Relaxed structures from a DFT study of interstitial B at the C core of the basal 30° Shockley partial in SiC (P63mc)

They can include metastable forms and reference structures, such as a clean host or a free molecule. Learned potentials proposed many of the starting structures, and made any amorphous part.

The defect in the dipole's cell (BC448Si448, net moment 1 μB), relaxed in r2SCAN:
897
Lattice="19.1785 -20.1684 -0.681 18.2296 20.1684 0.7312 0 0 12.3107" pbc="T T T"
Si 20.819 -2.2 0.133
C 15.392 -0.333 0.084
C 17.268 -17.958 0.19
Si 20.834 -17.333 0.192
C 20.886 -15.442 0.247
C 20.898 -5.353 0.242
Si 19.107 -4.729 0.23
C 19.053 -2.834 0.159
C 24.433 -2.8 0.185
Si 15.488 -2.222 0.194
Si 26.209 -2.137 0.197
Si 11.903 0.274 0.153
C 15.551 -15.435 0.285
Si 19.112 -14.809 0.258
C 19.14 -12.914 0.29
C 24.499 -12.923 0.312
Si 15.584 -12.289 0.324
Si 20.924 -12.289 0.29
C 15.593 -10.405 0.324
C 20.932 -10.398 0.302
Si 17.369 -9.772 0.302
Si 22.714 -9.761 0.323
C 17.362 -7.88 0.284
C 22.707 -7.86 0.317
Si 15.583 -7.262 0.3
Si 20.919 -7.244 0.284
C 15.562 -5.376 0.273
Si 13.781 -4.757 0.313
Si 24.474 -4.696 0.278
C 13.735 -2.863 0.275
C 13.805 -12.905 0.364
C 10.258 -10.391 0.427
C 26.288 -10.403 0.383
Si 12.037 -9.775 0.376
Si 28.071 -9.768 0.45
C 12.034 -7.892 0.358
Si 10.256 -7.282 0.418
Si 26.285 -7.211 0.391
C 10.255 -5.406 0.428
C 26.281 -5.299 0.358
C 10.257 -0.527 0.36
C 28.067 -7.856 0.476
Si 8.479 -4.787 0.506
Si 29.895 -4.699 0.543
Si 10.26 -2.361 0.455
C 31.673 -5.351 0.596
C 8.485 -2.907 0.559
C 29.94 -2.802 0.603
Si 5.007 -2.22 0.646
C 3.225 -2.842 0.662
Si 31.753 -2.192 0.689
C 5.1 -0.323 0.73
C 31.879 -0.298 0.835
Si 3.337 0.313 0.765
Si 8.644 0.283 0.758
Si 35.419 0.32 0.835
Si 30.142 0.344 0.909
C 3.426 2.203 0.868
Si 7.039 2.802 0.937
C 8.826 2.137 1.004
C 30.201 2.242 1.025
Si 33.738 2.845 0.96
C 7.084 4.693 0.995
Si 5.299 5.343 0.962
Si 7.111 7.861 1.038
Si 28.48 2.971 1.142
Si 10.695 5.29 1.116
Si 32.017 5.374 1.069
C 10.689 7.209 1.122
C 28.49 4.827 1.163
Si 26.71 5.42 1.241
C 26.708 7.297 1.232
Si 12.472 7.851 1.205
Si 28.488 7.904 1.173
C 12.464 9.753 1.215
Si 24.927 10.399 1.228
C 24.93 12.281 1.223
Si 12.472 12.922 1.247
C 24.999 2.252 1.315
C 12.499 4.685 1.26
C 23.183 4.753 1.322
Si 16.078 5.349 1.327
Si 21.405 5.372 1.343
C 16.053 7.245 1.283
C 21.384 7.264 1.309
Si 17.828 7.875 1.304
Si 23.154 7.896 1.284
C 17.818 9.765 1.292
C 23.15 9.776 1.266
Si 14.248 10.389 1.261
Si 19.597 10.399 1.292
C 14.253 12.29 1.281
C 19.603 12.292 1.299
Si 17.827 12.915 1.307
Si 23.159 12.909 1.269
C 17.853 14.804 1.338
C 23.176 14.793 1.299
Si 16.081 15.438 1.337
Si 21.412 15.432 1.335
Si 25.074 0.352 1.437
C 14.347 2.186 1.426
C 19.708 2.215 1.428
Si 12.527 2.791 1.36
Si 17.92 2.836 1.427
Si 23.224 2.865 1.372
C 17.867 4.725 1.358
C 16.132 17.333 1.398
Si 17.922 17.963 1.415
C 23.344 -0.298 1.526
Si 19.809 0.32 1.534
C 18.001 19.859 1.492
C 18.061 -0.322 1.574
Si 14.491 0.293 1.621
C 19.929 -17.959 1.716
Si 18.165 -17.329 1.737
C 16.396 -2.848 1.732
C 21.732 -2.823 1.695
Si 18.152 -2.211 1.686
Si 23.502 -2.182 1.689
C 12.74 -0.366 1.738
C 18.214 -15.44 1.792
Si 16.445 -14.806 1.823
Si 21.789 -14.813 1.796
C 21.817 -12.914 1.827
Si 18.251 -12.29 1.834
Si 23.605 -12.292 1.849
C 18.26 -10.402 1.839
Si 20.039 -9.768 1.838
C 14.7 -7.888 1.848
C 20.032 -7.872 1.824
Si 18.249 -7.254 1.817
C 18.228 -5.366 1.781
C 23.583 -5.334 1.819
Si 16.444 -4.741 1.794
Si 21.784 -4.718 1.775
C 27.207 -2.721 1.816
Si 12.85 -2.252 1.828
C 16.47 -12.914 1.854
Si 12.924 -12.277 1.914
C 12.929 -10.4 1.906
C 23.609 -10.395 1.868
Si 14.705 -9.776 1.867
Si 25.394 -9.759 1.912
C 25.388 -7.847 1.919
Si 12.921 -7.277 1.886
Si 23.598 -7.23 1.861
C 12.909 -5.398 1.872
Si 27.192 -4.654 1.903
Si 9.365 -9.776 1.975
C 9.363 -7.9 1.962
Si 7.589 -7.279 2.024
Si 28.966 -7.224 2.033
C 7.596 -5.405 2.049
Si 11.133 -4.791 1.967
C 11.107 -2.902 2.005
C 28.976 -5.318 2.05
Si 5.836 -4.753 2.107
Si 7.647 -2.258 2.135
Si 29.052 -2.16 2.143
Si 32.581 -4.723 2.158
C 5.867 -2.859 2.168
C 32.631 -2.826 2.226
Si 2.348 -2.208 2.212
Si 34.43 -2.202 2.264
C 7.747 -0.363 2.254
C 2.424 -0.313 2.283
Si 0.667 0.318 2.31
Si 5.989 0.295 2.297
Si 27.636 0.55 2.347
C 34.519 -0.306 2.363
Si 32.761 0.329 2.4
C 6.111 2.182 2.443
Si 4.335 2.826 2.428
C 29.274 -0.294 2.454
C 32.844 2.219 2.494
C 4.389 4.718 2.485
Si 9.779 2.735 2.622
Si 31.091 2.86 2.565
C 9.791 4.649 2.626
C 31.124 4.749 2.614
Si 7.999 5.312 2.558
C 8.007 7.223 2.583
C 27.62 2.368 2.705
Si 29.37 5.417 2.694
C 29.376 7.295 2.703
Si 9.793 7.849 2.651
C 9.787 9.755 2.678
Si 11.569 10.392 2.744
Si 25.852 2.917 2.825
C 25.827 4.79 2.798
Si 13.396 5.33 2.799
Si 24.054 5.396 2.845
C 13.376 7.231 2.76
C 18.722 7.255 2.85
C 24.043 7.281 2.821
Si 15.155 7.866 2.81
Si 20.494 7.884 2.846
Si 25.818 7.903 2.777
C 15.144 9.759 2.806
C 20.486 9.77 2.829
C 25.815 9.777 2.759
Si 16.926 10.394 2.828
Si 22.262 10.402 2.809
C 11.57 12.3 2.771
C 16.932 12.291 2.841
C 22.268 12.29 2.81
Si 15.153 12.915 2.829
Si 20.495 12.914 2.838
C 11.606 2.131 2.894
C 22.358 2.229 2.93
C 15.193 4.714 2.868
C 20.528 4.736 2.893
Si 18.747 5.36 2.89
C 15.178 14.807 2.861
C 20.517 14.802 2.868
Si 18.749 15.436 2.886
C 18.795 17.33 2.942
C 26.055 -0.247 2.99
Si 22.448 0.335 3.046
C 17.044 2.206 2.977
Si 15.244 2.824 2.952
Si 20.579 2.847 2.952
C 15.432 -0.338 3.146
C 20.703 -0.312 3.092
Si 17.167 0.31 3.096
C 19.054 -2.835 3.239
Si 20.817 -2.199 3.213
C 17.267 -17.957 3.266
Si 20.829 -17.331 3.269
C 20.884 -15.441 3.325
Si 19.11 -14.808 3.336
C 15.572 -5.382 3.349
C 20.898 -5.354 3.321
Si 19.107 -4.73 3.308
C 13.764 -2.879 3.345
C 24.449 -2.787 3.262
Si 15.507 -2.227 3.266
Si 26.237 -2.118 3.28
Si 11.802 0.247 3.294
C 15.551 -15.435 3.361
C 13.806 -12.905 3.441
C 19.139 -12.913 3.368
C 24.498 -12.922 3.39
Si 15.585 -12.29 3.401
Si 20.924 -12.289 3.368
C 15.594 -10.407 3.4
C 20.932 -10.398 3.379
Si 17.371 -9.774 3.379
Si 22.714 -9.763 3.4
C 12.035 -7.899 3.435
C 17.366 -7.882 3.361
C 22.706 -7.862 3.395
Si 15.587 -7.266 3.377
Si 20.919 -7.245 3.362
C 26.283 -5.299 3.434
Si 13.793 -4.768 3.39
Si 24.48 -4.689 3.355
C 10.256 -10.392 3.506
C 26.288 -10.402 3.461
Si 12.038 -9.779 3.453
Si 28.071 -9.767 3.527
Si 10.252 -7.299 3.491
Si 26.286 -7.211 3.468
C 10.247 -5.435 3.502
C 28.067 -7.855 3.553
Si 8.478 -4.798 3.587
Si 29.894 -4.7 3.625
C 8.476 -2.923 3.65
Si 10.237 -2.334 3.607
C 31.672 -5.351 3.674
C 3.213 -2.846 3.737
C 29.936 -2.804 3.693
Si 4.989 -2.221 3.721
Si 31.748 -2.188 3.773
C 5.054 -0.326 3.799
Si 3.311 0.314 3.836
C 31.86 -0.294 3.932
Si 8.584 0.26 3.855
Si 35.42 0.321 3.911
C 3.418 2.204 3.945
Si 30.102 0.352 4.005
Si 7.029 2.804 4.019
Si 33.738 2.846 4.037
Si 5.297 5.345 4.041
C 10.217 -0.515 4.148
C 8.808 2.137 4.084
C 30.204 2.24 4.109
C 7.079 4.696 4.073
Si 32.017 5.373 4.146
Si 7.111 7.862 4.117
Si 28.474 2.927 4.229
C 28.486 4.802 4.245
Si 10.701 5.299 4.195
C 10.691 7.213 4.199
C 12.504 4.688 4.328
Si 26.712 5.414 4.319
C 26.709 7.293 4.31
Si 12.474 7.854 4.282
Si 28.487 7.904 4.251
C 12.465 9.754 4.293
C 23.149 9.775 4.343
Si 14.249 10.39 4.339
Si 24.926 10.398 4.305
C 24.928 12.279 4.301
Si 12.472 12.923 4.325
Si 23.158 12.907 4.346
C 24.999 2.261 4.39
Si 12.54 2.795 4.423
Si 23.225 2.865 4.447
C 17.867 4.725 4.437
C 23.182 4.753 4.399
Si 16.078 5.349 4.405
Si 21.405 5.373 4.42
C 16.053 7.245 4.361
C 21.384 7.264 4.387
Si 17.828 7.875 4.382
Si 23.154 7.896 4.362
C 17.818 9.765 4.37
Si 19.597 10.398 4.37
C 14.253 12.291 4.359
C 19.603 12.292 4.376
Si 17.827 12.914 4.385
C 17.852 14.804 4.415
C 23.172 14.79 4.374
Si 16.081 15.437 4.415
Si 21.407 15.43 4.412
Si 25.114 0.369 4.498
C 14.361 2.189 4.494
C 19.708 2.215 4.507
Si 17.92 2.836 4.506
C 16.131 17.333 4.475
Si 17.92 17.963 4.491
C 23.364 -0.289 4.588
Si 19.806 0.32 4.617
C 18 19.859 4.568
C 12.854 -0.373 4.748
C 18.057 -0.321 4.659
Si 14.546 0.294 4.663
C 19.925 -17.959 4.794
Si 18.162 -17.329 4.814
C 16.397 -2.847 4.815
C 21.735 -2.82 4.771
Si 18.153 -2.21 4.767
Si 23.507 -2.174 4.762
C 18.212 -15.439 4.87
Si 16.444 -14.806 4.901
Si 21.786 -14.81 4.874
C 16.469 -12.913 4.932
C 21.816 -12.912 4.905
Si 18.25 -12.29 4.912
Si 23.605 -12.292 4.928
C 18.26 -10.402 4.917
C 23.61 -10.395 4.946
Si 14.709 -9.781 4.945
Si 20.039 -9.768 4.916
C 14.708 -7.898 4.926
C 20.032 -7.872 4.903
Si 18.249 -7.254 4.895
Si 23.599 -7.23 4.937
C 12.932 -5.427 4.947
C 18.228 -5.366 4.86
C 23.584 -5.334 4.894
Si 16.444 -4.742 4.873
Si 21.786 -4.716 4.852
C 27.198 -2.731 4.897
Si 12.881 -2.269 4.883
Si 12.924 -12.277 4.991
C 12.93 -10.4 4.985
Si 25.394 -9.759 4.99
C 9.362 -7.901 5.043
C 25.389 -7.846 4.997
Si 12.932 -7.293 4.962
Si 11.157 -4.848 5.021
Si 27.189 -4.658 4.981
C 11.173 -3.018 5.027
Si 9.364 -9.777 5.054
Si 7.588 -7.282 5.103
Si 28.965 -7.225 5.111
C 7.589 -5.409 5.127
C 28.974 -5.322 5.129
Si 5.827 -4.758 5.183
Si 32.583 -4.724 5.235
C 5.839 -2.871 5.241
Si 7.6 -2.255 5.199
Si 29.023 -2.148 5.222
C 32.637 -2.828 5.302
Si 2.344 -2.209 5.291
Si 34.433 -2.202 5.341
C 7.603 -0.361 5.295
C 2.416 -0.313 5.365
C 34.527 -0.307 5.438
Si 0.661 0.319 5.39
Si 5.914 0.302 5.364
C 29.162 -0.263 5.515
Si 32.773 0.33 5.47
C 6.093 2.188 5.519
Si 4.325 2.833 5.506
C 32.848 2.22 5.572
Si 31.096 2.863 5.64
C 4.385 4.722 5.563
Si 8.002 5.312 5.633
Si 9.799 2.739 5.681
C 9.797 4.654 5.7
C 31.126 4.751 5.691
C 8.008 7.223 5.661
Si 9.793 7.852 5.728
C 27.591 2.372 5.778
Si 29.371 5.42 5.763
C 13.376 7.231 5.837
C 29.377 7.296 5.778
C 9.787 9.757 5.755
C 25.815 9.776 5.837
Si 11.57 10.393 5.822
C 11.57 12.3 5.849
C 10.243 -0.522 5.906
Si 25.837 2.928 5.9
C 15.192 4.713 5.947
C 25.822 4.797 5.878
Si 13.396 5.329 5.877
Si 24.051 5.399 5.923
C 18.722 7.255 5.928
C 24.041 7.283 5.899
Si 15.155 7.866 5.888
Si 20.494 7.884 5.924
Si 25.817 7.902 5.854
C 15.144 9.759 5.884
C 20.486 9.77 5.907
Si 16.926 10.394 5.906
Si 22.262 10.401 5.887
C 16.932 12.29 5.919
C 22.268 12.29 5.889
Si 15.153 12.914 5.907
Si 20.495 12.914 5.916
C 15.179 14.806 5.938
C 20.516 14.801 5.946
C 25.948 -0.285 6.047
C 11.639 2.154 5.952
C 22.362 2.229 6.008
Si 15.241 2.823 6.029
Si 20.58 2.847 6.031
C 20.529 4.735 5.971
Si 18.747 5.36 5.968
Si 18.748 15.435 5.964
C 18.792 17.33 6.021
Si 22.46 0.335 6.116
Si 27.59 0.554 6.141
C 17.04 2.206 6.057
C 15.413 -0.333 6.237
C 20.711 -0.311 6.169
Si 11.874 0.263 6.19
Si 17.157 0.311 6.185
C 17.267 -17.957 6.346
Si 20.826 -17.33 6.347
C 19.056 -2.834 6.318
C 24.433 -2.8 6.341
Si 15.502 -2.222 6.348
Si 20.821 -2.199 6.291
C 15.551 -15.435 6.44
C 20.882 -15.44 6.402
Si 19.11 -14.808 6.414
C 19.139 -12.913 6.446
Si 20.924 -12.288 6.446
C 17.365 -7.881 6.44
Si 20.92 -7.244 6.439
C 15.569 -5.38 6.428
C 20.899 -5.353 6.399
Si 19.108 -4.729 6.387
Si 24.474 -4.696 6.434
C 13.756 -2.87 6.428
Si 26.209 -2.137 6.352
C 13.805 -12.905 6.52
C 24.5 -12.925 6.468
Si 15.584 -12.29 6.48
C 15.594 -10.406 6.481
C 20.932 -10.397 6.458
C 26.288 -10.402 6.538
Si 12.037 -9.778 6.532
Si 17.37 -9.773 6.458
Si 22.714 -9.761 6.478
C 12.034 -7.898 6.513
C 22.707 -7.86 6.472
Si 15.586 -7.264 6.455
Si 26.285 -7.211 6.547
C 26.281 -5.299 6.514
Si 13.789 -4.763 6.467
Si 10.254 -2.33 6.49
C 10.257 -10.393 6.584
Si 28.071 -9.767 6.605
C 28.067 -7.855 6.632
Si 10.252 -7.295 6.572
C 10.248 -5.427 6.575
Si 8.48 -4.79 6.652
Si 29.895 -4.699 6.698
C 8.486 -2.91 6.69
Si 8.652 0.245 6.734
C 31.673 -5.351 6.751
C 3.211 -2.847 6.817
C 29.94 -2.802 6.758
Si 4.984 -2.223 6.799
Si 31.753 -2.192 6.844
C 5.036 -0.329 6.884
Si 3.301 0.315 6.921
C 31.88 -0.297 6.991
Si 35.418 0.321 6.993
C 3.412 2.205 7.022
Si 30.142 0.344 7.065
C 8.841 2.111 7.134
Si 7.042 2.789 7.086
Si 33.737 2.845 7.116
C 7.088 4.687 7.148
Si 5.3 5.34 7.117
C 30.202 2.242 7.18
Si 32.016 5.373 7.225
Si 7.111 7.863 7.194
Si 28.48 2.971 7.297
C 28.49 4.827 7.319
Si 10.701 5.305 7.272
C 10.691 7.217 7.276
Si 28.488 7.902 7.329
C 12.501 4.69 7.409
Si 26.71 5.419 7.396
C 16.053 7.245 7.439
C 26.708 7.296 7.388
Si 12.474 7.854 7.36
Si 23.154 7.896 7.44
C 12.466 9.755 7.37
C 17.818 9.765 7.448
C 23.149 9.775 7.422
Si 14.249 10.39 7.416
Si 19.597 10.398 7.448
Si 24.926 10.397 7.384
C 14.254 12.291 7.436
C 24.928 12.278 7.38
Si 12.473 12.923 7.403
Si 23.157 12.906 7.425
C 24.999 2.252 7.471
Si 12.532 2.797 7.501
Si 23.224 2.864 7.528
C 17.866 4.725 7.515
C 23.183 4.752 7.478
Si 16.077 5.349 7.483
Si 21.405 5.372 7.499
C 21.384 7.264 7.465
Si 17.828 7.875 7.46
C 19.603 12.292 7.455
Si 17.827 12.914 7.463
C 17.852 14.804 7.494
C 23.171 14.789 7.454
Si 16.08 15.438 7.493
Si 21.406 15.429 7.49
Si 25.075 0.352 7.593
C 14.347 2.19 7.574
C 19.707 2.215 7.584
Si 17.919 2.836 7.584
C 16.131 17.333 7.555
Si 17.92 17.963 7.572
C 18.058 -0.322 7.735
C 23.345 -0.298 7.683
Si 14.473 0.297 7.74
Si 19.807 0.32 7.693
C 17.999 19.859 7.651
Si 18.152 -2.21 7.845
Si 23.503 -2.182 7.845
C 12.705 -0.353 7.811
C 19.928 -17.959 7.874
Si 18.164 -17.329 7.893
C 18.213 -15.439 7.948
C 18.227 -5.365 7.937
Si 21.784 -4.718 7.932
C 16.394 -2.846 7.892
C 21.732 -2.823 7.852
Si 16.445 -14.806 7.979
Si 21.788 -14.812 7.95
C 16.47 -12.913 8.01
C 21.816 -12.914 7.982
Si 18.251 -12.29 7.99
Si 23.604 -12.291 8.004
C 18.26 -10.402 7.996
C 23.609 -10.394 8.023
Si 14.704 -9.774 8.023
Si 20.039 -9.767 7.994
C 14.698 -7.885 8.003
C 20.031 -7.872 7.98
Si 12.919 -7.273 8.039
Si 18.249 -7.253 7.973
Si 23.598 -7.23 8.016
C 12.905 -5.391 8.022
C 23.583 -5.334 7.975
Si 16.443 -4.74 7.95
C 27.207 -2.721 7.971
Si 12.84 -2.242 7.951
Si 12.924 -12.276 8.07
C 12.928 -10.399 8.063
Si 9.365 -9.775 8.133
Si 25.394 -9.759 8.068
C 9.363 -7.898 8.121
C 25.388 -7.847 8.075
Si 11.127 -4.779 8.086
Si 27.192 -4.654 8.059
C 11.094 -2.88 8.073
Si 7.589 -7.277 8.178
Si 28.966 -7.224 8.188
C 7.596 -5.402 8.2
C 28.976 -5.318 8.206
Si 5.834 -4.754 8.258
Si 32.581 -4.723 8.314
C 5.862 -2.863 8.312
Si 7.64 -2.26 8.257
Si 29.052 -2.16 8.299
C 7.721 -0.369 8.286
C 32.632 -2.826 8.382
Si 2.347 -2.209 8.371
Si 34.43 -2.202 8.421
Si 5.97 0.293 8.402
C 2.42 -0.313 8.451
C 34.519 -0.306 8.52
Si 0.665 0.319 8.472
Si 27.636 0.55 8.503
C 29.274 -0.294 8.609
Si 32.761 0.329 8.557
C 6.103 2.18 8.585
Si 4.33 2.826 8.577
C 4.388 4.718 8.639
C 32.844 2.219 8.65
Si 9.783 2.749 8.748
Si 31.091 2.861 8.721
Si 8 5.314 8.71
C 8.007 7.225 8.737
C 9.795 4.659 8.771
C 31.124 4.749 8.77
Si 29.37 5.418 8.85
Si 9.793 7.85 8.807
C 9.787 9.756 8.834
C 27.62 2.368 8.86
C 13.375 7.231 8.916
C 29.377 7.295 8.86
Si 25.818 7.903 8.933
C 25.816 9.777 8.915
Si 11.57 10.392 8.9
C 11.57 12.3 8.927
C 11.617 2.159 9.039
Si 25.852 2.917 8.98
C 15.19 4.712 9.024
C 20.528 4.736 9.049
C 25.828 4.791 8.954
Si 13.394 5.329 8.956
Si 18.746 5.36 9.046
Si 24.055 5.397 9.001
C 18.721 7.255 9.006
C 24.043 7.282 8.977
Si 15.154 7.865 8.966
Si 20.494 7.884 9.002
C 15.144 9.758 8.962
C 20.486 9.77 8.985
Si 16.925 10.394 8.984
Si 22.262 10.402 8.965
C 16.932 12.291 8.997
C 22.268 12.29 8.967
Si 15.153 12.915 8.985
Si 20.495 12.914 8.995
C 15.178 14.807 9.017
C 20.517 14.801 9.026
Si 18.749 15.435 9.043
C 26.056 -0.247 9.146
C 17.037 2.205 9.132
C 22.357 2.229 9.086
Si 15.238 2.822 9.107
Si 20.577 2.847 9.109
C 18.794 17.33 9.1
C 20.701 -0.312 9.25
Si 22.447 0.335 9.202
C 15.391 -0.334 9.295
Si 11.822 0.283 9.341
Si 17.144 0.309 9.25
C 17.268 -17.957 9.423
Si 20.834 -17.333 9.424
C 19.052 -2.834 9.397
C 24.45 -2.787 9.417
Si 15.487 -2.222 9.418
Si 20.816 -2.2 9.37
Si 26.237 -2.118 9.436
C 15.552 -15.435 9.517
C 20.886 -15.442 9.48
Si 19.112 -14.809 9.491
C 19.14 -12.914 9.523
C 24.496 -12.918 9.545
Si 20.924 -12.289 9.523
C 20.932 -10.398 9.535
Si 17.369 -9.772 9.535
C 17.362 -7.879 9.517
Si 15.582 -7.261 9.532
Si 20.919 -7.244 9.518
C 15.562 -5.375 9.504
C 20.897 -5.354 9.477
Si 13.78 -4.755 9.541
Si 19.106 -4.729 9.465
Si 24.48 -4.69 9.511
C 13.734 -2.862 9.493
C 13.806 -12.904 9.597
Si 15.585 -12.289 9.557
C 15.593 -10.404 9.557
C 26.288 -10.402 9.616
Si 12.037 -9.774 9.609
Si 22.714 -9.762 9.556
C 12.034 -7.891 9.59
C 22.706 -7.862 9.55
Si 10.255 -7.281 9.644
Si 26.286 -7.211 9.623
C 10.252 -5.406 9.648
C 26.284 -5.299 9.589
C 10.257 -10.389 9.662
Si 28.071 -9.768 9.683
C 28.067 -7.855 9.708
Si 8.477 -4.786 9.734
Si 10.235 -2.33 9.665
C 31.672 -5.351 9.829
Si 29.894 -4.7 9.781
C 8.475 -2.909 9.781
C 29.936 -2.804 9.848
C 10.201 -0.478 9.788
Si 8.544 0.339 9.819
C 3.224 -2.843 9.893
Si 5.006 -2.222 9.875
Si 31.748 -2.188 9.929
C 5.098 -0.326 9.952
Si 3.334 0.312 9.994
C 31.859 -0.294 10.087
Si 35.421 0.321 10.07
C 3.425 2.202 10.1
Si 30.102 0.352 10.16
C 8.783 2.18 10.184
Si 7.019 2.827 10.154
Si 33.738 2.845 10.193
C 7.074 4.71 10.225
Si 5.294 5.351 10.195
C 30.204 2.24 10.264
Si 32.018 5.374 10.302
Si 7.11 7.861 10.272
Si 28.474 2.927 10.384
C 28.486 4.802 10.4
Si 10.697 5.294 10.354
C 10.689 7.211 10.355
Si 12.472 7.851 10.438
Si 28.487 7.906 10.406
C 12.465 9.753 10.448
C 24.999 2.261 10.545
C 12.502 4.688 10.489
Si 26.712 5.415 10.474
C 16.052 7.244 10.517
C 21.384 7.265 10.542
C 26.71 7.295 10.465
Si 17.828 7.875 10.537
Si 23.154 7.897 10.517
C 17.818 9.764 10.525
C 23.15 9.777 10.499
Si 14.248 10.389 10.494
Si 19.597 10.398 10.526
Si 24.927 10.4 10.461
C 14.253 12.29 10.514
C 19.603 12.292 10.533
C 24.93 12.282 10.457
Si 12.472 12.922 10.48
Si 17.827 12.914 10.541
Si 23.159 12.909 10.502
C 23.176 14.793 10.531
Si 12.534 2.796 10.586
Si 23.225 2.865 10.602
C 17.864 4.724 10.592
C 23.182 4.754 10.555
Si 16.076 5.347 10.561
Si 21.405 5.373 10.575
C 17.853 14.804 10.572
Si 16.081 15.437 10.571
Si 21.412 15.432 10.568
C 16.132 17.333 10.632
Si 17.922 17.963 10.649
C 23.364 -0.289 10.742
Si 25.114 0.369 10.653
C 14.352 2.189 10.652
C 19.704 2.214 10.663
Si 17.915 2.834 10.661
C 18.001 19.858 10.729
C 18.042 -0.322 10.811
Si 14.502 0.294 10.826
Si 19.798 0.319 10.77
C 21.736 -2.82 10.926
Si 18.143 -2.21 10.921
Si 23.507 -2.174 10.917
C 12.777 -0.354 10.909
C 19.932 -17.961 10.951
Si 18.166 -17.33 10.97
C 18.214 -15.44 11.025
Si 21.788 -14.812 11.029
C 18.223 -5.364 11.015
C 23.584 -5.334 11.049
Si 16.437 -4.738 11.028
Si 21.786 -4.716 11.007
C 16.382 -2.843 10.968
Si 12.851 -2.247 11.04
Si 16.445 -14.806 11.056
C 16.47 -12.913 11.087
C 21.816 -12.914 11.061
Si 12.924 -12.275 11.146
Si 18.251 -12.29 11.067
Si 23.604 -12.29 11.083
C 12.929 -10.397 11.14
C 18.259 -10.402 11.073
C 23.609 -10.394 11.102
Si 14.706 -9.775 11.1
Si 20.038 -9.768 11.071
Si 25.394 -9.759 11.146
C 14.702 -7.889 11.081
C 20.03 -7.871 11.058
Si 12.925 -7.278 11.118
Si 18.247 -7.253 11.05
Si 23.599 -7.23 11.092
C 12.916 -5.403 11.102
Si 27.189 -4.658 11.137
C 27.198 -2.731 11.052
Si 9.367 -9.77 11.209
C 9.367 -7.888 11.197
C 25.389 -7.847 11.152
Si 11.143 -4.803 11.177
C 11.125 -2.943 11.184
Si 7.591 -7.276 11.257
Si 28.965 -7.226 11.266
C 7.597 -5.401 11.281
C 28.974 -5.322 11.284
Si 5.835 -4.753 11.339
B 9.934 -0.219 11.252
Si 32.583 -4.724 11.391
C 5.863 -2.863 11.397
Si 7.635 -2.255 11.353
Si 2.356 -2.208 11.447
Si 29.022 -2.148 11.378
C 7.738 -0.352 11.439
C 32.636 -2.829 11.457
Si 34.433 -2.202 11.497
C 2.438 -0.313 11.523
Si 0.674 0.318 11.547
Si 5.989 0.306 11.509
C 34.526 -0.307 11.594
Si 32.773 0.33 11.625
C 29.161 -0.263 11.67
C 6.112 2.191 11.669
C 32.847 2.22 11.727
Si 4.335 2.829 11.66
C 4.388 4.72 11.718
Si 9.781 2.696 11.824
Si 31.096 2.863 11.795
C 31.126 4.751 11.846
Si 8.002 5.309 11.788
C 8.008 7.222 11.816
C 27.591 2.372 11.933
C 9.792 4.635 11.853
Si 29.371 5.42 11.919
C 29.377 7.296 11.933
Si 9.793 7.848 11.884
C 9.787 9.755 11.911
C 25.822 4.798 12.033
Si 13.393 5.326 12.036
C 13.374 7.229 11.994
Si 15.154 7.864 12.044
Si 25.818 7.904 12.01
C 15.144 9.758 12.039
C 25.817 9.78 11.992
Si 11.569 10.392 11.978
Si 22.263 10.402 12.043
C 11.57 12.3 12.004
C 22.269 12.292 12.044
C 11.635 2.147 12.123
Si 25.837 2.928 12.055
C 15.19 4.711 12.104
C 20.529 4.735 12.126
Si 18.747 5.36 12.122
Si 24.051 5.4 12.078
C 18.722 7.255 12.083
C 24.042 7.284 12.054
Si 20.494 7.884 12.079
C 20.487 9.77 12.063
Si 16.925 10.393 12.062
C 16.932 12.29 12.075
Si 15.153 12.914 12.063
Si 20.496 12.915 12.072
C 15.179 14.806 12.094
C 20.519 14.803 12.102
Si 18.751 15.436 12.12
C 25.948 -0.285 12.202
C 17.036 2.205 12.213
C 22.361 2.229 12.162
Si 15.235 2.82 12.187
Si 20.58 2.846 12.185
C 18.799 17.331 12.177
C 20.709 -0.312 12.321
Si 17.144 0.31 12.339
Si 22.459 0.335 12.269
Si 27.59 0.554 12.296
